hydroxylated α-Al2O3(0001) surface with 15.3 bridging OH groups per nm², Sn atom (bonded to 2 Cl, and to O of the surface) of intact adsorbed SnCl2, coverage = 0.73/nm2
functional: PBEsol ΔSCF on r2SCAN+rVV10 geometries
remark: its lab check passed, but had no case like this; its calibration, in a metal, may not carry over
EB(Sn 3d5/2) (adsorbate-free surface E_vac = 0, calibrated to one experimental line): 490.68 eV

hydroxylated rutile SnO2(110), with 4.7 terminal OH and 4.7 bridging OH per nm², surface Sn atom (bonded to 5 O, and to O of the adsorbate; 1.9 Å below the adsorbate-free surface's top heavy atom) beside the adsorbed product of the step OH* + EtOH → OEt* + H2O, coverage 0.78 per nm²
functional: HSE06 ΔSCF on r2SCAN+rVV10 geometries
remark: its lab check passed, but had no case like this; its calibration, in a metal, may not carry over; the product may have lower forms
EB(Sn 3d5/2) (adsorbate-free surface E_vac = 0, calibrated to one experimental line): 492.29 eV